Calculated properties

* Ti2Rh (I4/mmm), Ga_Rh defect, 1 out of 9: DFT (r2SCAN) substitution energy 1.30 eV
* CsMg2Cd2As3 (Pmmm), Hg_Cd defect, 1 out of 8: r2SCAN+D4 substitution energy 0.49 eV
* Hf3ZrS7Se (P3m1), I_S defect (site 1 of 7), 1 out of 28: DFT (r2SCAN) (remark: doubtful: it includes the strain energy of another functional's geometry) substitution energy 0.90 eV
* As3Se2 (R-3m), Pb_As defect (3-fold site), 1 out of 21: DFT (LDA) (remark: doubtful: it includes the strain energy of another functional's geometry) substitution energy -0.28 eV
* Y2MnS4 (Cmc21), As substituting for S (site 4 of 4), 1 in 16: r2SCAN+rVV10 (remark: not the ground state; doubtful: it includes the strain energy of another functional's geometry) substitution energy 2.95 eV
* beta-silver gallium oxide, Zn_Ga defect, 1 out of 8: BEEF-vdW (remark: doubtful: it includes the strain energy of another functional's geometry) substitution energy 2.55 eV
* Hf6CuGa2 (P-62m), Ge substituting for Ga, 1 in 6: PET-OMat-S (machine-learned potential) substitution energy -0.65 eV
* AlB2-type plutonium diboride (P6/mmm), C_B defect, 1 out of 24: DFT (LDA) (remark: not the ground state; doubtful: it includes the strain energy of another functional's geometry) substitution energy 0.19 eV
* RaBiO2I (C2/c), N_O defect, 1 out of 12: DFT (PBEsol) substitution energy 4.96 eV
* Pd4Ag5 (C2/m), In_Pd defect (next to 8 Ag and 4 Pd), 1 out of 16: DFT (r2SCAN) substitution energy -0.96 eV
* D019 trititanium aluminide, Rh_Al defect, 1 out of 6: DFT (PBEsol) substitution energy 0.45 eV
* rock-salt titanium nitride (Fm-3m), Sb_Ti defect, 1 out of 27: TPSS (remark: doubtful: it includes the strain energy of another functional's geometry) substitution energy 7.40 eV
* HfPdCu (P4/nmm), Ni_Pd defect, 1 out of 8: DFT (PBEsol) substitution energy 0.61 eV
* TaVPd6 (P4/mmm), Nb_Ta defect, 1 out of 4: PET-OMat-S (machine-learned potential) substitution energy 0.33 eV
* rock-salt ZnO (Fm-3m), Se substituting for O, 1 in 27: r2SCAN+D4 substitution energy 4.51 eV
* MnCo2Al (Fm-3m), Mg_Mn defect, 1 out of 8: MACE-MPA-0 (machine-learned potential) substitution energy 0.75 eV
* In2CuAu3Sn3 (P3m1), Zn_In defect (4-fold site), 1 out of 8: DFT (PBEsol) (remark: doubtful) substitution energy 0.15 eV
* MgAu3Cu (C2/c), Pb_Mg defect, 1 out of 6: DFT (r2SCAN) substitution energy 1.83 eV
* RuRhZnSn (F-43m), Ag_Zn defect, 1 out of 8: DFT (r2SCAN) substitution energy 1.42 eV
* β-molybdenum disilicide, C_Si defect, 1 out of 18: PET-OMat-S (machine-learned potential) substitution energy 3.59 eV
* Ba4GeP (Fddd), Sb_Ge defect, 1 out of 4: mBEEF (remark: doubtful: it includes the strain energy of another functional's geometry) substitution energy -1.30 eV
* TaFeAs (Pnma), Sc_Ta defect, 1 out of 8: PET-OMat-S (machine-learned potential) substitution energy -1.41 eV
* Ti3TaIn2C2 (P3m1), Nb_Ta defect, 1 out of 4: DFT (r2SCAN) substitution energy -0.07 eV
* L12 TaIr3, Pd_Ir defect, 1 out of 24: optB88-vdW (remark: doubtful: it includes the strain energy of another functional's geometry) substitution energy 0.59 eV